Calculations on vacancy-mediated La diffusion in V2AlC (vanadium aluminum carbide) in P63/mmc, No. 194 (substitutional on the Al site, paired with V_Al) with r2SCAN meta-GGA (remark: this method missed its lab check; may not be converged with the cell's size) yield an activation energy for diffusion with a frozen-in vacancy concentration of -0.03 eV.